Computed values

According to DFT (PBEsol), bismuth at the selenium position (Bi_{Se}) (site 4 of 4) in MgZn2Se2Te (P3m1) (on 1 of 12 sublattice sites) (remark: doubtful) has a total spin moment ms of the cell of 0.246 μ_B and a maximum atom-resolved spin moment of 0.047 μ_B.

According to HISS, antimony at the tin position (Sb_{Sn}) (site 2 of 4) in VSn4S3Se7 (P3m1) (on 1 of 12 sublattice sites) (remark: doubtful: the cells may differ in a second way, such as a distortion that only some of them made, so their differences needn't come from the stated change) has a total spin moment ms of the cell of 3.561 μ_B.

At the SCAN level, neutral oxygen at an interstitial site (O_{i}) in AcGaF6 (R-3m) (24 atoms per supercell) shows a total spin moment ms of the cell of 2 μ_B and a maximum atom-resolved spin moment of 1.412 μ_B.

At the DFT (PBEsol) level, antimony at the cobalt position (Sb_{Co}) in CoB2O4 (C2/c) (25% Sb-doped) (remark: not the ground state) shows a total spin moment ms of the cell of 8 μ_B and a maximum atom-resolved spin moment of 2.496 μ_B.

According to r2SCAN+D3(BJ)-ATM, calcium at the lanthanum position (Ca_{La}) in La2Sn2O7 (Fd-3m) (on 1 of 8 sublattice sites) (remark: doubtful: the moment doesn't fit the electron count, so bands are partly filled on this k-mesh) has a total spin moment ms of the cell of 0.779 μ_B and a maximum atom-resolved spin moment of 0.085 μ_B.

According to DFT-LDA, Au substituting for Zn in Mg2SnZnO4 (Pmm2) (1 in 4) (remark: doubtful) has a total spin moment ms of the cell of 0.000 μ_B and a maximum atom-resolved spin moment of 0.000 μ_B.

According to r2SCAN+rVV10, a neutral Te vacancy (site 1 of 3) in W3MoS5Te3 (P3m1) (36-atom cell) (remark: doubtful) has a total spin moment ms of the cell of 0.103 μ_B and a maximum atom-resolved spin moment of 0.030 μ_B.

According to TM, antimony at the sulfur position (Sb_{S}) in beta-GaS (P63/mmc) (on 1 of 16 sublattice sites) (remark: doubtful) has a total spin moment ms of the cell of 0.431 μ_B and a maximum atom-resolved spin moment of 0.105 μ_B.

According to v2-sregTM, a neutral arsenic vacancy (V_{As}) in ordered AlP0.75As0.25 (Amm2) (32 atoms per supercell) has a total spin moment ms of the cell of 0.999 μ_B and a maximum atom-resolved spin moment of 0.063 μ_B.

At the DFT (PBEsol) level, a neutral P vacancy (next to 3 Al and 1 Ga) in InGa2Al3P6 (P3m1) (48-atom cell) (remark: doubtful: the moment doesn't fit the electron count, so bands are partly filled on this k-mesh) shows a total spin moment ms of the cell of 0.778 μ_B and a maximum atom-resolved spin moment of 0.061 μ_B.

According to DFT (PBEsol), a neutral Zn vacancy (site 1 of 4) in Mg2CdZn4O7 (R3m) (42-atom cell) (remark: doubtful: the moment doesn't fit the electron count, so bands are partly filled on this k-mesh) has a total spin moment ms of the cell of 1.75 μ_B and a maximum atom-resolved spin moment of 0.341 μ_B.

According to DFT-LDA, a neutral native tin interstitial (Sn_{i}) in Sr2SnI6 (R-3m) (36 atoms per supercell) (remark: doubtful) has a total spin moment ms of the cell of 0.145 μ_B and a maximum atom-resolved spin moment of 0.075 μ_B.

At the DFT (PBEsol) level, a neutral native chlorine interstitial (Cl_{i}) in AgTaCl6 (R-3) (32 atoms per supercell) shows a total spin moment ms of the cell of 1 μ_B and a maximum atom-resolved spin moment of 0.145 μ_B.

At the DFT (PBEsol) level, molybdenum at the silver position (Mo_{Ag}) in AgAlS2 (P3m1) (on 1 of 9 sublattice sites) shows a total spin moment ms of the cell of 5 μ_B and a maximum atom-resolved spin moment of 2.655 μ_B.

According to HISS, vanadium at the zirconium position in K2Li2ZrTe4 (C222) (on 1 of 4 sublattice sites) has a total spin moment ms of the cell of 1 μ_B and a maximum atom-resolved spin moment of 1.604 μ_B.

At the r2SCAN meta-GGA level, a neutral cobalt-on-yttrium antisite defect (Co_{Y}) in YMnCo4 (F-43m) (24 atoms per supercell) (remark: doubtful) shows a total spin moment ms of the cell of 43.34 μ_B.

At the r2SCAN+rVV10 level, a neutral cadmium vacancy (V_{Cd}) in CdHgZn2Te4 (Amm2) (32 atoms per supercell) (remark: doubtful: the moment doesn't fit the electron count, so bands are partly filled on this k-mesh) shows a total spin moment ms of the cell of 1.001 μ_B and a maximum atom-resolved spin moment of 0.103 μ_B.

According to DFT (PBEsol), a neutral nitrogen vacancy (V_{N}) in AcZn2PN4 (I-42m) (32 atoms per supercell) (remark: doubtful: the moment doesn't fit the electron count, so bands are partly filled on this k-mesh) has a total spin moment ms of the cell of 0.574 μ_B and a maximum atom-resolved spin moment of 0.027 μ_B.

According to DFT (PBEsol), silver at the lead position (Ag_{Pb}) in PbHfO3 (R3c) (on 1 of 6 sublattice sites) has a total spin moment ms of the cell of 0.969 μ_B and a maximum atom-resolved spin moment of 0.158 μ_B.

At the optPBE-vdW level, rhenium at the copper position (Re_{Cu}) in CuSiO3 (P21/m) (on 1 of 6 sublattice sites) (remark: not the ground state; doubtful: the moment doesn't fit the electron count, so bands are partly filled on this k-mesh) shows a total spin moment ms of the cell of 6.763 μ_B and a maximum atom-resolved spin moment of 3.179 μ_B.

At the DFT (PBEsol) level, a neutral cesium vacancy (V_{Cs}) (site 1 of 3) in Cs4H3Br (Pmmm) (32 atoms per supercell) shows a total spin moment ms of the cell of 1 μ_B and a maximum atom-resolved spin moment of 0.130 μ_B.

According to DFT (PBEsol), silver at the iron position (Ag_{Fe}) in K2FeGeTe4 (I-42m) (on 1 of 4 sublattice sites) has a total spin moment ms of the cell of 13 μ_B and a maximum atom-resolved spin moment of 3.339 μ_B.

According to r2SCAN+D3(BJ), zinc at the indium position (Zn_{In}) (site 2 of 6) in In6Se5S (P3m1) (on 1 of 18 sublattice sites) (remark: doubtful) has a total spin moment ms of the cell of 0.138 μ_B and a maximum atom-resolved spin moment of 0.014 μ_B.

At the r2SCAN meta-GGA level, cobalt at the gold position (Co_{Au}) in L12 AuCu3 (on 1 of 8 sublattice sites) (remark: doubtful) shows a total spin moment ms of the cell of 2.007 μ_B.

According to DFT (PBEsol), tellurium at the magnesium position (Te_{Mg}) in MgO2 (Pa-3) (on 1 of 16 sublattice sites) has a total spin moment ms of the cell of 2 μ_B and a maximum atom-resolved spin moment of 0.152 μ_B.

At the r2SCAN meta-GGA level, lead at the potassium position (Pb_{K}) in RbKZnGe (Amm2) (on 1 of 8 sublattice sites) (remark: doubtful: the moment doesn't fit the electron count, so bands are partly filled on this k-mesh) shows a total spin moment ms of the cell of 0.500 μ_B and a maximum atom-resolved spin moment of 0.174 μ_B.

At the EV93 level, platinum at the gold position (Pt_{Au}) in K5AuO2Te (P4/mmm) (on 1 of 4 sublattice sites) shows a total spin moment ms of the cell of 1.005 μ_B and a maximum atom-resolved spin moment of 0.517 μ_B.

According to r2SCAN+D3(BJ), indium at the zirconium position (In_{Zr}) in Rb2ZrCl4Br2 (C2/m) (on 1 of 4 sublattice sites) (remark: doubtful: the moment doesn't fit the electron count, so bands are partly filled on this k-mesh) has a total spin moment ms of the cell of 0.750 μ_B and a maximum atom-resolved spin moment of 0.108 μ_B.

At the r2SCAN meta-GGA level, cadmium at the titanium position (Cd_{Ti}) in BaTiO3 (Amm2) (8.33% Cd-doped) (remark: doubtful) shows a total spin moment ms of the cell of 1.989 μ_B.

At the HSE12s level, nickel at the lithium position (Ni_{Li}) in a sheet of LiH2N (12.5% Ni-doped) shows a total spin moment ms of the cell of 1 μ_B and a maximum atom-resolved spin moment of 0.955 μ_B.

At the r2SCAN meta-GGA level, tin at the tantalum position (Sn_{Ta}) in M'-type YTaO4 (on 1 of 4 sublattice sites) shows a total spin moment ms of the cell of 1 μ_B and a maximum atom-resolved spin moment of 0.284 μ_B.

At the r2SCAN+rVV10 level, tin at the iridium position (Sn_{Ir}) in Ca4IrO6 (R-3c) (on 1 of 4 sublattice sites) shows a total spin moment ms of the cell of 3 μ_B and a maximum atom-resolved spin moment of 0.572 μ_B.